DFT results

rock salt Al0.67Sc0.33N with Mg on 6.25% of the cation sites and compensating vacancies on 2.08% of the N sites (stress-free, one quasi-random Al29Sc16Mg3N47 cell) was studied in DFT (LDA) (remark: the same calculation in r2SCAN+rVV10 missed its lab check), where its energy difference from the wurtzite phase, E − E_wurtzite equals -33.0 meV per formula unit.
The reaction O-Sn(NMe2)3* + O3 → O-Sn(NMe2)2(NMeCH2-OOOH)* (oxidant's insertion; following O-H* + Sn(NMe2)4 → O-Sn(NMe2)3* + HNMe2; the grafted Sn is bonded to one O of the surface) on hydroxylated (101) surface of α-cristobalite SiO2, 4.9 OH nm⁻², all single silanols (1.63 nm² surface cell) was studied in HSE06-D3(BJ)//r2SCAN+rVV10 (remark: not checked against measurements; an electron probably moves on adsorption; the surface has already gained unpaired spins), where its adsorption energy before reaction, E(adsorbed) − E(separated) equals -0.85 eV.
Within r2SCAN+rVV10, the reaction N-H* + MoO2Cl2 → N-MoO2Cl* + HCl at a full inhibitor layer of 1,2-ethanedithiol (bound by ethanedithiol + NH2* → C2H5S2* + NH3; 3.4 per nm²) on a-Si3N4 with an areal density of 4.3 per nm² for NH2 and 4.3 per nm² for NH (1.16 nm² supercell) (remark: one patch of a glass that a learned potential made; the reference layer relaxed to a lower form; the slab has a lower form) is found to have a Bader partial charge on the reacting N atom in the transition-state structure of -1.96 e, a Bader partial charge on the reacting H atom in the transition-state structure of 0.42 e, a Bader partial charge on the reacting Mo atom in the transition-state structure of 2.50 e and a Bader partial charge on the reacting Cl atom in the transition-state structure of -0.55 e.
The removal of one surface atom as H2O(g) on hydroxylated MgO(111), with 13.1 bridging OH per nm², after adsorbing 6.6 HF per nm² (0.92 nm² cell) was studied in r2SCAN+rVV10 (remark: not checked against measurements; a rebuilt layer, which a real surface needn't reach; an upper bound), where its minimum removal energy over the sites sampled, any ligands coming from the surface equals 0.75 eV.
Within r2SCAN+rVV10//rev-vdW-DF2, the reaction CH2CC* → CHCC* + H* on Al-terminated RuAl(100) (remark: not checked against measurements) is found to have a surface reaction energy ΔE, each adsorbate in its own cell of 0.53 eV.
Within ωB97X-D3(BJ), the gas-phase reaction HCl + Si(OH)(OSiH3)3 → H2O + SiCl(OSiH3)3 (second reactant: a molecular model of a lone silanol; surface modeled: silica) is found to have a S(products) − S(reactants) at 298 K and 1 bar of 7.2 J/(mol K) and a ΔZPE of reaction of 4.9 kJ/mol.
an isolated Mn⁰–Os⁰ atom pair (lowest electronic state obtained, classical binary collision, repulsive part of the potential only, energy in the centre-of-mass frame) was studied in scalar-relativistic r2SCAN (remark: not checked against measurements), where its momentum-transfer cross section at 100 eV equals 3.91 Å², its momentum-transfer cross section at 300 eV equals 2.62 Å², its momentum-transfer cross section at 1000 eV equals 1.54 Å² and its momentum-transfer cross section at 3000 eV equals 0.857 Å².
The reaction Ru(EtCp)(NC4H4) → C11H12NRu* + H* (by C-H scission; Ru(EtCp)(NC4H4) = (ethylcyclopentadienyl)(pyrrolyl)ruthenium) at a full inhibitor layer of acetic acid (bound by AcOH → C2H3O2* + ½ H2; 7.6 per nm²) on clean Ru(0001) (1.57 nm² supercell, gas pressure 10 Pa) was studied in transition-state theory on optB88-vdW//r2SCAN+rVV10 (remark: not checked against measurements; an inhibitor lifts off the surface, over an unknown barrier; from a constrained structure, not a true saddle; includes a rearrangement of the surface; the final products' energy is unknown; the inhibitors move aside, over an unknown barrier; with estimated vibrations), where its log10(r_net / s⁻¹) per site at 150 °C, competing reactions neglected equals -62.7, its log10(r_net / s⁻¹) per site at 250 °C, competing reactions neglected equals -51.0 and its log10(r_net / s⁻¹) per site at 350 °C, competing reactions neglected equals -43.0.
an isolated Fe⁰–Pd⁰ atom pair (collision: head-on, energy: CM frame, electronic state: lowest found) was studied in scalar-relativistic ωB97M-V (remark: not checked against measurements), where its r_min at 1000 eV equals 0.603 Å and its r_min at 3000 eV equals 0.4268 Å.
Within RPBE-D3//r2SCAN+rVV10, Ta(NMe2)5 adsorbed on Si(100)-(2×1), with one OH and one H on each dimer, and every OH on the same side of the row (coverage 0.85 × 10¹⁴ cm⁻², molecular state) (remark: not checked against measurements) is found to have a binding energy to the surface (negative if bound) of -0.68 eV.
MoO2Cl2 adsorbed on a full inhibitor layer of acetylacetone (enol) (bound by Hacac + OH* → C5H7O2* + H2O; 3.0 per nm²), less one molecule per cell, on m-ZrO2(-111) hydroxylated with 4.5 bridging OH nm⁻² (1.33 nm² supercell) was studied in transition-state theory on HSE06-D3(BJ)//r2SCAN+rVV10 (remark: not checked against measurements; the reference layer relaxed to a lower form; with estimated vibrations), where its Arrhenius desorption activation energy of the intact molecule at 400 °C equals 1.60 eV, its log10 k_des (k_des in s⁻¹) for desorption of the intact molecule at 250 °C equals 3.3, its log10 k_des (k_des in s⁻¹) for desorption of the intact molecule at 400 °C equals 6.7 and its log10 k_des (k_des in s⁻¹) for desorption of the intact molecule at 550 °C equals 8.9.
a Si dangling bond (backed by one Ge, one O and one Si) with added O near the interface of HfO2/SiO2 on Si0.75Ge0.25(001) strained to Si (0.6 Å from interface 1 into the Si0.75Ge0.25, whose upper (001) face abuts SiO2) was studied in DFT-r2SCAN (remark: one site in one model; one charge is only metastable; a lower structure may be missing; the passivant also bonds to other atoms; the same calculation in HSE06 missed its lab check), where its ε(0/-1) − E_VBM, Si0.75Ge0.25 equals -0.37 eV.
Within r2SCAN+rVV10, the 180° domain wall on (21-30) in wurtzite InN (an IDB* with a kink every 2½ cells, whose step moves those kinks, at +4% biaxial strain across the polar axis) (remark: one structure has almost no gap) is found to have a lav(In), domain interior of 2.195 Å, a mean In bond length at the domain wall of 2.196 Å and a mean In bond length at the transition state for domain-wall motion of 2.205 Å.
Fe_i in alpha-alumina (charge -1, spin 1/2, about C1 symmetry, nucleus: Al with 6 O at 1.84 to 1.98 Å and 1 Fe at 2.26 Å, 2.26 Å from the atom with the most spin) was studied in PBEsol on HSE06 geometries (remark: this charge is never the stable one), where its e²qQ/h of ²⁷Al equals -8.92 MHz and its Voronoi spin population of the atom equals 0.004 electrons.
Within RPBE//rev-vdW-DF2, SiClI3 adsorbate on NbSi2(10-12), Si-terminated (remark: the same calculation in rev-vdW-DF2 missed its lab check) is found to have a ΔE_ads (negative for stable adsorption) of 0.33 eV and a formation energy relative to HCl(g), SiH4(g), HI(g) and H2(g) of -2.07 eV.
an O vacancy with added H and F near the interface of amorphous Al2O3 on bixbyite In2O3(001) (0.1 Å from interface 1 on the amorphous Al2O3 side) was studied in DFT-r2SCAN (remark: one site in one model; this method missed its lab check), where its O-H bond length, charge state +2 equals 0.987 Å, its oxygen–hydrogen harmonic stretching wavenumber, charge state +2 equals 3231 1/cm, its anharmonic O-H stretch vibration wavenumber, q = +2 equals 2915 1/cm, its harmonic ν̃(O–D) for defect charge +2 equals 2352 1/cm and its anharmonic O-deuterium stretching vibrational frequency in the +2 charge state equals 2186 1/cm.
Within a collision-limit estimate on CCSD(T)//PBE0-D3(BJ), the gas-phase reaction Te(SiH3)2 → Te(SiH3) + SiH3 (remark: not checked against measurements; spin-orbit coupling is treated only roughly) is found to have a log10 of an upper bound on the high-pressure rate constant in s⁻¹ at 200 °C of -11.3, a log10 of an upper bound on the high-pressure rate constant in s⁻¹ at 300 °C of -6.2 and a log10 of an upper bound on the high-pressure rate constant in s⁻¹ at 400 °C of -2.6.
the reaction Al(N(CH3)2)* → Al* + N(CH3)2* on W(110) was studied in RPBE//rev-vdW-DF2 (remark: this method puts whole depositions too far uphill), where its surface reaction energy ΔE, each adsorbate in its own cell equals -0.03 eV.
Within rev-vdW-DF2, an adlayer of C6H6 on Si-terminated hexagonal MoSi2(10-11) (1.07 nm² cell) (remark: a wider cell binds a lone adsorbate more strongly) is found to have a φ (coverage 0.9 nm⁻²) of 4.42 eV and a mean Bader charge per adsorbate at 0.9 per nm² of -2.13 e.
Within DFT-PBEsol, Be-doped rock-salt MgO (2 Be replacing Mg in 16 formula units) (fully strained (111) epitaxial film on VN, one quasi-random configuration, SG P1) (remark: not checked against measurements) is found to have an elastic strain energy relative to the stress-free state of 31.0 meV per formula unit, an average biaxial stress (+ tensile, − compressive) of -10.3 GPa and an ε_biaxial (positive in tension) of -2.75 %.
gaseous ZnO (name: zinc monoxide) was studied in B2GP-PLYP-D3(BJ)//ωB97X-D3(BJ) (remark: not checked against measurements), where its vertical detachment energy (VDE) of the anion equals 2.17 eV.
Within r2SCAN with half a core hole, an O atom (neighbours Ga at 1.84 Å (which has 4 O), In at 2.10 Å (6 O), In at 2.20 Å (5 O)) in non-crystalline InGaZnO4 (pristine structure from quench run 5, 1 eV line broadening, absolute energy scale set by the measured peak of ZnO) (remark: such values missed their lab check; a learned potential made the glass) is found to have an E_onset (O K-edge, σ = 0.25 Mb) of 531.84 eV, an O K-edge XAS intensity-weighted average energy (IWAE, 528–548 eV) of 538.69 eV, an energy position of peak 1 of 4 in the O K-edge X-ray absorption near-edge structure of 534.1 eV, an energy of the 2nd of 4 maxima in the oxygen K-edge X-ray absorption spectrum of 535.7 eV, an E_peak (O K-edge absorption, peak 3 of 4) of 537.3 eV and a photon energy of the 4th of 4 absorption maxima at the oxygen K edge of 544.2 eV.
Within CCSD(T)//ωB97X-D3(BJ), the gas-phase ion-pair formation e⁻ + MgCl(OMe) → MgCl⁻ + OCH3⁺ (rearranged) + e⁻ (remark: not checked against measurements) is found to have a thermodynamic threshold (T = 0 K) of 9.71 eV.
an isolated Ar⁰–Pt⁰ atom pair (lowest state identified, spin-unrestricted SCF) was studied in scalar-relativistic r2SCAN, where its expectation value of the S² operator with the atoms 1.3 Å apart equals 0.00, its expectation value of the S² operator with the atoms 1.4 Å apart equals 0.00, its expectation value of the S² operator with the atoms 1.5 Å apart equals 0.00, its expectation value of the S² operator with the atoms 1.6 Å apart equals 0.00, its expectation value of the S² operator with the atoms 1.8 Å apart equals 0.00 and its expectation value of the S² operator with the atoms 2 Å apart equals 0.00.